First-principles data

Crystal  Symmetry  Case  Functional  Remark  Result
hydroxylated rutile SnO2(110) with terminal OH groups at 4.7 per nm² and bridging OH groups at 4.7 per nm²  -  O atom (in C2F3O2; bonded to C, and to Sn of the surface) of the adsorbed product of the step OH* + CF3COOH → O2CCF3* + H2O, adsorption density 0.78 nm⁻²  r2SCAN ΔSCF on r2SCAN+rVV10 geometries  its lab check passed, but had no case like this; the product may have lower forms  O 1s core-level binding energy (CLBE, from the surface's pre-adsorption vacuum level, aligned to one measured peak) 537.59 eV; O 1s binding energy shift relative to the substrate peak 1.59 eV; ΔBE_initial(O 1s) vs. substrate peak 0.46 eV; O 1s XPS shift due to final-state effects, measured from the substrate's own peak 1.13 eV
CHf  Fm-3m  Li in solid solution, element-rich limits at μi = μi(pure element) or where a vacancy formation energy reaches zero, other compounds neglected  optB86b-vdW on r2SCAN geometries  the same calculation in r2SCAN missed its lab check  activation energy for Hf-vacancy-mediated diffusion at equilibrium under Hf-rich conditions, referenced to the most stable site 12.49 eV; C-rich equilibrium activation enthalpy of diffusion via V_Hf, with its most stable site as the zero of energy 9.66 eV
amorphous SiO2 with 4.1 OH/nm²  -  band of the rock of CH3 bonded to N (the lower in wavenumber of 2 such; one mode per cell) at the reacting site after the step (O)2Hf(NEtMe)2* + H2O → (O)2Hf(NEtMe)(OH)* + HNEtMe (earlier: Hf(NEtMe)4 binds at O-H and loses NEtMe as HNEtMe, then the grafted group loses NEtMe as HNEtMe to another O-H), A_cell = 1.5 nm²  GGA-PBEsol  such values missed their lab check in r2SCAN+rVV10; one small patch, and a learned potential made the glass; the product may have lower forms  harm. freq. 1084 cm⁻¹
RuCl4 adsorbed on H-precovered Ru(0001) with 11.8 H atoms per nm²  -  lateral cell area: 1.02 nm²  RPBE//rev-vdW-DF2  the same calculation in rev-vdW-DF2 missed its lab check on clean surfaces; it may split as it lands  adsorption energy relative to that on the clean surface (positive = destabilized) 2.27 eV
8-formula-unit perovskite SrZrO3 cell containing 2 Y in place of Sr and 1 vacant Sr site  -  min-energy config. found, stress = 0, SG Pm, axes apc ≤ bpc ≤ cpc  r2SCAN+rVV10  not checked against measurements  unit-cell edge length a 4.038 Å; unit cell parameter b 4.065 Å; unit cell parameter c 4.076 Å; formula-unit volume 66.89 Å3; mean octahedron–anion–octahedron bond angle 151.3 degrees; largest departure of a unit-cell angle from 90° 1.1 degrees
corundum (Al2O3)  -  S_O defect  HSE  -  shortest S–O bond length, q = +5 1.52 Å; S displacement from the ideal lattice site, charge state +5 1.37 Å
amorphous In-Ga-Zn-O (In:Ga:Zn = 2:1:2)  -  O atom (bonded to 3 In and 1 Zn; 3.32 Å from the defect) at interstitial H (charge -1; as a hydroxyl; nearest metals In at 2.6 Å, Zn at 2.6 Å, Zn at 2.6 Å, In at 2.7 Å and In at 2.8 Å)  r²SCAN  not checked against measurements; a learned potential made the glass; it may ionize in a larger cell; metals trap two of the electrons, and in HSE06 such forms are almost never as stable as charge +1; without the cell's charged background, about 0.2 eV higher per unit of positive charge; with the core hole its sign may differ  initial-state ΔBE(O 1s) vs. the O mean in the defect-free film 0.23 eV; initial-state O 1s core-level binding energy shift relative to the same atom in the defect-free structure -0.29 eV
wurtzite BeO  -  B_O defect, [defect] = 1×10²⁰ cm⁻³, q = -3, ignoring scattering from mobile carriers  HSE06 (partly with r2SCAN force constants) + T-matrix and Boltzmann transport  the same calculation in r2SCAN missed its lab check on dopants that give free carriers; the defect's scattering is probably a little low  mean inverse phonon lifetime at 3 THz from defect-induced force-constant changes alone 1.6 ns⁻¹; mean inverse phonon lifetime at 4 THz from defect-induced force-constant changes alone 5.9 ns⁻¹; mean inverse phonon lifetime at 6 THz from defect-induced force-constant changes alone 54 ns⁻¹; mean inverse phonon lifetime at 8 THz from defect-induced force-constant changes alone 150 ns⁻¹; mean inverse phonon lifetime at 12 THz from defect-induced force-constant changes alone 220 ns⁻¹; mean inverse phonon lifetime at 16 THz from defect-induced force-constant changes alone 260 ns⁻¹
bare β-Si3N4(0001)  -  C atom (in C10H29N5Ta; bonded to 3 H and N; C-N 1.46 Å; one of 7 alike) of reacted Ta(NMe2)5 (split into C8H23N4Ta (on N and Si), H (on N) and C2H6N (on Si)), coverage 0.67 per nm²  HSE06 ΔSCF on r2SCAN+rVV10 geometries  its lab check passed, but had no case like this; the surface is metastable, as it has a lower form; other products may be lower  C 1s core-level binding energy (CLBE, from the surface's pre-adsorption vacuum level, aligned to one measured peak) 291.55 eV
amorphous In-Ga-Zn-O (In:Ga:Zn = 1:1:2)  -  O atom (bonded to 3 In and 1 Ga; to 3 In and 1 Zn without the defect; 3.61 Å from the defect) at an O vacancy holding one H (charge -1; as H on metal; the missing O was bonded to 1 In, 1 Ga and 2 Zn; nearest metals In at 1.7 Å, Zn at 2.1 Å, Zn at 2.2 Å, Ga at 2.6 Å and Ga at 3.5 Å)  HSE06 on r2SCAN geometries  such values missed their lab check; a learned potential made the glass; metals trap two of the electrons, and in HSE06 such forms are almost never as stable as charge +1  ¹⁷O quadrupole coupling constant (C_Q) 2.90 MHz
4H-CSi  -  (Si_C + Al_Si) complex, on the quasi-cubic site of C and the quasi-cubic site of Si, net spin 1 μB at charge 0 and 0 μB at charge -1  HISS + one-dimensional multiphonon theory with HSE06 coupling  the pair isn't bound at some charges; from an extrapolated curve; other routes probably dominate; such values missed their lab check badly, and real capture can be far faster  σp (direct multiphonon, 300 K, q = -1) 8.5e-22 cm²
free-standing (001) slab of monoclinic (P21/c) ZrO2 with 6 cation layers  -  2×1 cell, bare, doped with 1 N for O and 1 F for O per 54 Å² cell, dopants in the second cation layer  LDA on r2SCAN+rVV10 geometries  the same calculation in r2SCAN+rVV10 missed its lab check  E_seg relative to the film center (negative favors segregation) -0.037 eV per N
Si  Fd-3m  O on Si's site at the perfect 60° dislocation, Burgers vector 1/2⟨110⟩, line along ⟨110⟩, glide plane (111), core structure: glide set, with a 5/7 ring and its core atoms paired along the line, one defect per 15.4 Å of line  r²SCAN  -  nearest-neighbour distance of O in the bulk, charge state 0 1.69 Å; Löwdin atomic charge on O in the bulk (q = 0) -0.78 e; defect-induced volume change upon relaxation in the bulk, charge 0 -13.0 Å3
clean GaSb(110) surface  -  etch step *SbH + HCl(g) → Cl (on 1 Ga) + *SbH-H (HCl splitting its H-Cl bond; once the site has reacted with 1 HCl), 1.58 nm² slab model  r2SCAN+rVV10  not checked against measurements  reactant adsorption energy (negative if bound) -0.64 eV; relative energy of the product (separated reactants = 0) -0.48 eV
V_O defect in amorphous In-Ga-Zn oxide, In/Ga/Zn = 4/1/1  -  174-atom supercell, sample 5  HSE06 (relaxed in HSE06)  a learned potential made the glass; not checked against measurements; a lower path may be missing  migration energy for long-range transport measured from the global-minimum site, charge state +2 1.46 eV
(110) face of bare niobium  -  ordered monolayer of the carboxylic acid C19H38O2 (R-COOH → RCOO* + ½ H2, R = octadecyl), packing density 3.72 molecules/nm², 2 per supercell  optB88-vdW on rev-vdW-DF2 geometries  not checked against measurements; a carboxylate has bent over, and binds through its carbon too  reaction energy per molecule relative to the uncoated surface and gas-phase molecules (negative = favorable) -5.39 eV